DFT results

When KLiHgS2 in No. 119 is calculated with TASK, the hole mass (harmonic mean over directions) is 0.711 m_e.
We ran DFT (r2SCAN) on Tl2Cu6SeS3 in No. 8 and found that its hole mass (harmonic mean over directions) is 0.568 m_e, its highest zone-centre vibration of the computed cell is 335.6 cm⁻¹ and its energy of mixing from TlCu3Se2 and TlCu3S2 in the C2/m structure is 3.285 meV/atom.
When ordered SnS0.25Se1.75 in No. 156 is calculated with rVV10 (remark: doubtful: the gap is so narrow that the bands may be inverted), the hole mass (harmonic mean over directions) is 0.550 m_e.
When MgSnP2O8 in No. 12 is calculated with DFT (r2SCAN) (remark: doubtful), the hole mass (harmonic mean over directions) is 2.046 m_e.
When Cd4SSe2Te in I-42m is calculated with DFT (PBEsol), the hole mass (harmonic mean over directions) is 0.168 m_e, the shear modulus (Hill average) is 15.53 GPa, the Young's modulus (Hill average) is 42.31 GPa, the elastic constant C11 is 63.16 GPa and the elastic constant C12 is 45.01 GPa.
We ran DFT (PBEsol) on ZnCdAt4 in P2221 (2 + 2 superlattice) and found that its hole mass (harmonic mean over directions) is 0.396 m_e, its shear modulus (Hill average) is 5.56 GPa, its Young's modulus (Hill average) is 14.01 GPa, its Poisson's ratio (Hill average) is 0.261, its longitudinal speed of sound in a polycrystal is 1.584 km/s and its transverse speed of sound in a polycrystal is 0.900 km/s.
We ran SCAN on AlGeTe3 in No. 162 and found that its hole mass (harmonic mean over directions) is 0.317 m_e.
We ran DFT (PBEsol) on ordered AlP0.5As0.5 in No. 12 and found that its hole mass (harmonic mean over directions) is 0.432 m_e, its shear modulus (Hill average) is 38.18 GPa, its Young's modulus (Hill average) is 97.25 GPa, its Poisson's ratio (Hill average) is 0.274 and its Vickers hardness (empirical estimate) is 5.765 GPa.
When ordered Sc0.2In0.8N in No. 119 is calculated with MS-PBEl (remark: doubtful: the gap is so narrow that the bands may be inverted), the hole mass (harmonic mean over directions) is 0.580 m_e.
When SnPbSi2O8 in C2/m is calculated with DFT-LDA, the hole mass (harmonic mean over directions) is 1.390 m_e.
We ran hybrid DFT (HSE06) on CuAuIn2Te4 in No. 82 and found that its hole mass (harmonic mean over directions) is 0.123 m_e and its energy of mixing from AuInTe2 and CuInTe2 in the I-42d structure is -0.552 meV/atom.
When Cu4Zn2Si2Se7S in No. 6 is calculated with DFT (r2SCAN), the hole mass (harmonic mean over directions) is 0.465 m_e, the highest zone-centre vibration of the computed cell is 457.8 cm⁻¹ and the energy of mixing from Cu2ZnSiS4 and Cu2ZnSiSe4 in the Pmn21 structure is 0.505 meV/atom.
When HfSe2Br2 in No. 12 is calculated with r²SCAN+D3(BJ) (remark: doubtful), the hole mass (harmonic mean over directions) is 1.564 m_e.
When Sr5Ca3Ru2N8 in P1 is calculated with MS0 (remark: doubtful: the gap is so narrow that the bands may be inverted), the hole mass (harmonic mean over directions) is 1.706 m_e.
When ZnV2O6 in Amm2 is calculated with LDA+U (remark: doubtful), the hole mass (harmonic mean over directions) is 1.702 m_e.
When Sn2PbGeSe2Te2 in No. 6 is calculated with DFT-LDA, the hole mass (harmonic mean over directions) is 0.297 m_e, the shear modulus (Hill average) is 19.02 GPa, the Young's modulus (Hill average) is 48.13 GPa, the highest zone-centre vibration of the computed cell is 188.2 cm⁻¹ and the Poisson's ratio (Hill average) is 0.265.
When Cs2SrMgI2Br4 in No. 139 is calculated with DFT (r2SCAN), the hole mass (harmonic mean over directions) is 1.208 m_e.
We ran DFT (r2SCAN) on CaSn3Te4 in Pm-3m (remark: doubtful: the gap is so narrow that the bands may be inverted) and found that its hole mass (harmonic mean over directions) is 0.036 m_e.
We ran mBEEF on InGeSbS in No. 156 and found that its hole mass (harmonic mean over directions) is 0.296 m_e.
We ran DFT (PBEsol) on HfAuGa in No. 216 and found that its hole mass (harmonic mean over directions) is 0.735 m_e, its shear modulus (Hill average) is 55.80 GPa, its Young's modulus (Hill average) is 147.4 GPa, its elastic constant C11 is 186.6 GPa and its elastic constant C12 is 111.9 GPa.
When SnGe3Si2N8 in No. 160 is calculated with DFT (r2SCAN), the hole mass (harmonic mean over directions) is 0.726 m_e.
We ran rSCAN on Al3P2As in No. 156 and found that its hole mass (harmonic mean over directions) is 0.332 m_e.
When Sc3Tl2InSe6 in No. 12 is calculated with DFT (PBEsol) (remark: doubtful: the gap is so narrow that the bands may be inverted), the hole mass (harmonic mean over directions) is 0.208 m_e.
When CdZn3Se3Te in Cm is calculated with optB86b-vdW (remark: doubtful: the gap is so narrow that the bands may be inverted), the hole mass (harmonic mean over directions) is 0.165 m_e.